Simulation summary

Formula, Space group, System, Theory, Remark, Result
ZnInGaO4, R3m, "substitutional P on the O site (P_{O}), ordered crystal model, O site in a 3 Ga/1 Zn coordination shell, defect charge q = -1, N_def = 1×10^20 cm^-3, phonon-electron scattering omitted", PBEsol (partly with r²SCAN force constants) + T-matrix and Boltzmann transport, "the same calculation in r2SCAN missed its lab check on dopants that give free carriers; the defect's scattering is probably a little low; the real, disordered material conducts heat much less well", ⟨τph-def⁻¹⟩ at 0.5 THz 0.15 ns⁻¹; ⟨τph-def⁻¹⟩ at 1 THz 3.5 ns⁻¹
ZnO, -, "substitutional Cu on the Zn site (Cu_{Zn}), charge state +1, 2 unpaired electrons, free-carrier scattering neglected, defect concentration 1 × 10²⁰ cm⁻³", PBEsol (partly with r²SCAN force constants) + T-matrix and Boltzmann transport, "the same calculation in r2SCAN missed its lab check on dopants that give free carriers; the defect's scattering is probably a little low; leaves out scattering by the defect's spin or reorientation; the change in the bonds probably reaches beyond the atoms calculated; from a small supercell, whose images affect the defect strongly; sensitive to a small gap between the defect's levels", ⟨τph-def⁻¹⟩ at 1.5 THz 5.0 ns⁻¹; ⟨τph-def⁻¹⟩ at 2 THz 22 ns⁻¹; ⟨τph-def⁻¹⟩ at 3 THz 28 ns⁻¹; ⟨τph-def⁻¹⟩ at 4 THz 22 ns⁻¹
wurtzite GaN, P63mc, "Li on Ga's site, neutral, 2 unpaired electrons, 1e20 defects/cm³", HSE06 (partly with r²SCAN force constants) + T-matrix and Boltzmann transport, "the same calculation in r2SCAN missed its lab check; leaves out scattering by the defect's spin or reorientation; the change in the bonds probably reaches beyond the atoms calculated; from a small supercell, whose images affect the defect strongly; rough, as its distortion may be an artifact of one k-point", ⟨τph-def⁻¹⟩ at 1 THz 0.39 ns⁻¹; ⟨τph-def⁻¹⟩ at 1.5 THz 1.9 ns⁻¹; ⟨τph-def⁻¹⟩ at 2 THz 5.8 ns⁻¹; ⟨τph-def⁻¹⟩ at 3 THz 29 ns⁻¹; ⟨τph-def⁻¹⟩ at 4 THz 91 ns⁻¹; ⟨τph-def⁻¹⟩ at 6 THz 78 ns⁻¹
3C-SiC, -, "substitutional I on the C site (I_{C}), q = +1, n_def = 1 × 10²⁰ cm⁻³, no scattering by free carriers", r²SCAN + T-matrix and Boltzmann transport, this method missed its lab check on dopants that give free carriers; the defect's scattering is probably a little low, ⟨τph-def⁻¹⟩ at 2 THz 3.2 ns⁻¹; ⟨τph-def⁻¹⟩ at 3 THz 490 ns⁻¹; ⟨τph-def⁻¹⟩ at 4 THz 100 ns⁻¹; ⟨τph-def⁻¹⟩ at 6 THz 51 ns⁻¹; ⟨τph-def⁻¹⟩ at 8 THz 97 ns⁻¹; ⟨τph-def⁻¹⟩ at 12 THz 110 ns⁻¹
ZnTe, -, "substitutional P on the Zn site (P_{Zn}), q = +1, n_def = 1 × 10²⁰ cm⁻³, no scattering by free carriers", HSE06 (partly with r²SCAN force constants) + T-matrix and Boltzmann transport, "the same calculation in r2SCAN missed its lab check on dopants that give free carriers; the defect's scattering is probably a little low; from a small supercell, whose images affect the defect strongly", ⟨τph-def⁻¹⟩ at 0.5 THz 3.3 ns⁻¹; ⟨τph-def⁻¹⟩ at 1 THz 220 ns⁻¹; ⟨τph-def⁻¹⟩ at 1.5 THz 65 ns⁻¹; ⟨τph-def⁻¹⟩ at 2 THz 46 ns⁻¹